Computed values

crystal	case	theory	remark	stable charge with the Fermi level at the VBM of monoclinic HfO2 [e]	stable charge with the Fermi level at the CBM of monoclinic HfO2 [e]
a regular Si atom (as a self-trapping site) near the interface of monoclinic HfO2(001) on amorphous SiO2	0.6 Å into the amorphous SiO2 from interface 1, at a site bonded to 4 O	r2SCAN	one site in one model; shallow levels aren't counted; includes a wider rearrangement of the stack; the carrier is trapped on other atoms nearby	2	-2